{"formula": "Sr2NiTeO6", "sg": "I4/m", "xc": "MS2", "remark": "not the ground state", "largest local spin magnetic moment μ_spin [Bohr magnetons]": 1.684}
{"formula": "LaCeBr6", "sg": "P-6", "case": "-2% uniaxial deformation along [11-20]", "xc": "PBE+D3(BJ)+U", "largest local spin magnetic moment μ_spin [Bohr magnetons]": 0.991}
{"formula": "CaFe2S4", "sg": "I41/amd", "case": "3 GPa", "xc": "revPBE", "largest local spin magnetic moment μ_spin [Bohr magnetons]": 1.331}
{"formula": "CoNiF4", "sg": "P21/c", "case": "-0.75% uniaxial strain along [010]", "xc": "PBEsol", "largest local spin magnetic moment μ_spin [Bohr magnetons]": 2.603, "total energy per atom referenced to zero strain [meV/atom]": 0.134, "uniaxial stress σ (positive in tension) [GPa]": -0.332}
{"formula": "Ni2HfTiO6", "sg": "R3", "xc": "LDA+U", "largest local spin magnetic moment μ_spin [Bohr magnetons]": 1.697}
{"formula": "RbTl2CrO3", "sg": "Pnma", "xc": "PBE+U", "largest local spin magnetic moment μ_spin [Bohr magnetons]": 2.900}
{"formula": "MnFe3Sb8O16", "sg": "C222", "xc": "PBE+U", "largest local spin magnetic moment μ_spin [Bohr magnetons]": 4.610}
{"formula": "VOBrI", "case": "2D sheet, at the lattice parameters of NbOBrI", "xc": "HSE06", "largest local spin magnetic moment μ_spin [Bohr magnetons]": 1.138}
{"formula": "V2SSe3", "sg": "P3m1", "case": "+2% (0001) biaxial strain", "xc": "HSE06", "largest local spin magnetic moment μ_spin [Bohr magnetons]": 1.272}
{"formula": "SrNi2S3O9", "sg": "P21", "xc": "PBE+U", "largest local spin magnetic moment μ_spin [Bohr magnetons]": 1.810}
{"formula": "HgFeO2", "sg": "Fddd", "xc": "PBE+U", "largest local spin magnetic moment μ_spin [Bohr magnetons]": 3.730}
{"formula": "Mn3IrAl3Sn", "sg": "P-6m2", "case": "-1.6% biaxial strain in the (0001) plane", "xc": "PBE", "largest local spin magnetic moment μ_spin [Bohr magnetons]": 1.877, "total energy per atom referenced to zero strain [meV/atom]": 7.817, "average in-plane normal stress (+ tensile, − compressive) [GPa]": -5.732}